Simulation summary

We ran r²SCAN on tetragonal Mn2HfAsP (P4/nmm) and found that its ΔH_f is -0.54 eV per atom.
We ran DFT-LDA on tetragonal In4GeP2Te (I-42m) and found that its ΔH_f is -0.13 eV per atom.
When monoclinic HfTiNaTe4 (Cm) is calculated with OFR2 (remark: doubtful: it includes the strain energy of another functional's geometry), the ΔH_f is -0.88 eV per atom.
We ran HSE on Ca3V2O7 (I4/mmm) (remark: doubtful: it includes the strain energy of another functional's geometry) and found that its ΔH_f is -2.79 eV per atom.
When trigonal In2Sn2Te5 (P3m1) (P3m1-ordered, unlike-pair fraction 21%) is calculated with r2SCAN+rVV10, the ΔH_f is -0.33 eV per atom.
We ran MACE-MPA-0 (machine-learned potential) on Ir4HgGa3 (P4/mmm) and found that its ΔH_f is -0.12 eV per atom.
When tetragonal ordered Ti0.25Zr0.75O2 (P-4m2) is calculated with MACE-MPA-0 (machine-learned potential), the ΔH_f is -3.34 eV per atom.
We ran PET-OMat-S (machine-learned potential) on a nanosheet of MoNbTe4 and found that its ΔH_f is -0.36 eV per atom.
When rhombohedral AsTe2 (R-3m) is calculated with r2SCAN+D3(BJ), the ΔH_f is 0.11 eV per atom.
Experimentally, AgGaS2 (I-42d) has a formation enthalpy of -0.7846 eV/atom (298 K, EMF). We ran GGA-PBEsol on chalcopyrite AgGaS2 (I-42d) and found that its ΔH_f is -0.52 eV per atom.
When orthorhombic TlLiO (Pmmn) is calculated with RPA@r2SCAN (remark: doubtful: it includes the strain energy of another functional's geometry), the ΔH_f is -1.31 eV per atom.
When Ge4S5Te3 (P3m1) is calculated with r2SCAN+D3(BJ), the ΔH_f is -0.12 eV per atom.
When monoclinic Ga4As3F3 (Cm) is calculated with GGA-PBEsol, the ΔH_f is -1.15 eV per atom.
We ran DFT-LDA on orthorhombic Ni2MnCo3Fe2 (Cmmm) (remark: not the ground state; doubtful) and found that its ΔH_f is -0.02 eV per atom.
We ran SevenNet-l3i5 (machine-learned potential) on AcAgTeO6 (P312) and found that its ΔH_f is -1.44 eV per atom.
We ran PET-MAD-S 1.6 (machine-learned potential) on cubic ZnIr7 (Fm-3m) and found that its ΔH_f is -0.03 eV per atom.